Task: estimate the r²SCAN result for tetragonal SrSnO3 (I4/mcm) (-3.6% uniaxial strain along [110], other dimensions held).
Answer: onset of strong absorption (10 per μm) 4.488 eV, reflectance at 589 nm 10.96 %, refractive index at 589 nm 1.990, extinction coefficient at 589 nm 0.000, refractive index at 193 nm 2.283 and extinction coefficient at 193 nm 0.285

Q: What does r²SCAN give for Ca₄O₂TeSe (No. 38)?
A: The onset of strong absorption (10 per μm) is 3.423 eV, the reflectance at 589 nm is 16.29 %, the refractive index at 589 nm is 2.353, the extinction coefficient at 589 nm is 0.001, the refractive index at 193 nm is 1.854 and the extinction coefficient at 193 nm is 1.876.

Task: estimate the PBEsol result for SiO₂ (silica) (No. 182) (uniaxial strain ε = -0.8% along [112̄0]).
Answer: onset of strong absorption (10 per μm) 7.714 eV, reflectance at 589 nm 4.047 %, refractive index at 589 nm 1.504, extinction coefficient at 589 nm 0.000, refractive index at 193 nm 1.677 and extinction coefficient at 193 nm 0.003
In experiments on unstrained SiO2 (quartz, P3121), the refractive index is 1.553 (at 589.3 nm, 293 K).

Q: What does PBEsol give for Al₇N₂P₅ (No. 119)?
A: The onset of strong absorption (10 per μm) is 2.543 eV, the reflectance at 589 nm is 29.93 %, the refractive index at 589 nm is 3.402, the refractive index at 193 nm is 1.698 and the extinction coefficient at 193 nm is 2.703.

Q: What does HSE06 give for CsKGe₂As₂ (No. 156)?
A: The onset of strong absorption (10 per μm) is 1.895 eV, the reflectance at 589 nm is 34.94 %, the refractive index at 589 nm is 3.707, the extinction coefficient at 589 nm is 0.796, the refractive index at 193 nm is 1.269 and the extinction coefficient at 193 nm is 2.055.

Task: estimate the r²SCAN result for CuBSSe (Cc) (+1.6% biaxial strain in the (100) plane).
Answer: onset of strong absorption (10 per μm) 2.898 eV, reflectance at 589 nm 27.89 %, refractive index at 589 nm 3.238, extinction coefficient at 589 nm 0.003, refractive index at 193 nm 2.713 and extinction coefficient at 193 nm 1.539

Q: What does r2SCAN+rVV10 give for thortveitite-type magnesium pyroarsenate (No. 12) (uniaxial strain ε = +2% along [010])?
A: The onset of strong absorption (10 per μm) is 5.461 eV, the reflectance at 589 nm is 7.843 %, the refractive index at 589 nm is 1.778, the extinction coefficient at 589 nm is 0.000, the refractive index at 193 nm is 2.015 and the extinction coefficient at 193 nm is 0.407.

Task: estimate the TASK result for AgH₄WNSe₄ (No. 82).
Answer: onset of strong absorption (10 per μm) 2.080 eV, reflectance at 589 nm 31.80 %, refractive index at 589 nm 3.484, extinction coefficient at 589 nm 0.572, refractive index at 193 nm 1.579 and extinction coefficient at 193 nm 1.221